Calculated properties

NiAl3 (R-3m) was studied in r2SCAN+rVV10, where its DOS within ~0.2 eV of E<sub>F</sub> equals 0.291 states/eV per atom and its average v<sub>F</sub> equals 6.920 10⁵ m/s. The (001) surface of MoPt2-type VPt<sub>2</sub> (No. 71) (slab thickness = 8.4 Å) was studied in PBEsol, where its DOS within ~0.2 eV of E<sub>F</sub> equals 1.229 states/eV per atom. Within optB88-vdW, a thin film exposing the (001) face of NiSi (nickel monosilicide) (ca. 9 Å thick, outermost nickel exchanged for platinum) is found to have a DOS within ~0.2 eV of E<sub>F</sub> of 0.326 states/eV per atom. The (001) surface of B1 vanadium monocarbide (slab thickness = 14.4 Å) was studied in LDA, where its DOS within ~0.2 eV of E<sub>F</sub> equals 0.572 states/eV per atom. Within PW91, a thin film exposing the (001) face of AlAs (aluminum arsenide) (thickness ≈ 8 Å) is found to have a DOS within ~0.2 eV of E<sub>F</sub> of 0.534 states/eV per atom. Within WC, AlB<sub>2</sub> (aluminum diboride) (No. 191) is found to have a DOS within ~0.2 eV of E<sub>F</sub> of 0.124 states/eV per atom. The (100) surface of LiFeAs (P4/nmm) (7.6 Å film) was studied in PBEsol, where its DOS within ~0.2 eV of E<sub>F</sub> equals 0.707 states/eV per atom, its DOS spin polarization near E<sub>F</sub> equals -31.11 % and its maximum atom-resolved spin moment equals 2.119 μB. The (100) surface of ordered Zr<sub>0.5</sub>Ti<sub>0.5</sub>Si (No. 31) (slab thickness = 3.7 Å) was studied in PBE, where its DOS within ~0.2 eV of E<sub>F</sub> equals 0.742 states/eV per atom. Within PBEsol+D3, the (110) surface of tetragonal tin monophosphide (slab thickness = 13.5 Å) (remark: doubtful) is found to have a DOS within ~0.2 eV of E<sub>F</sub> of 0.413 states/eV per atom. The (001) surface of Ir1 Ru1 (No. 59) (slab thickness = 19.0 Å) was studied in revPBE, where its DOS within ~0.2 eV of E<sub>F</sub> equals 1.217 states/eV per atom. Within PBE, the (010) surface of ordered W<sub>0.75</sub>Mo<sub>0.25</sub> (No. 71) (slab thickness = 9.0 Å) is found to have a DOS within ~0.2 eV of E<sub>F</sub> of 0.721 states/eV per atom. The (111) surface of Ag1 Al3 (No. 221) (slab thickness = 9.4 Å) was studied in WC (remark: doubtful), where its DOS within ~0.2 eV of E<sub>F</sub> equals 0.353 states/eV per atom.